Calculated properties

PBEsol on HSE06 geometries run on GaAs, Pd_Ga center, charge -1, spin 1, about C3v symmetry, nucleus: As with 3 Ga at 2.42 to 2.45 Å and 1 Pd at 2.44 Å, 2.44 Å from the atom with the most spin, mean of 3 alike (remark: the ground state is unsure; sensitive to the k-mesh) finished: ⁷⁵As nuclear quadrupole coupling constant = -20.3 MHz, site spin magnetisation (Voronoi-cell integration) = 0.196 electrons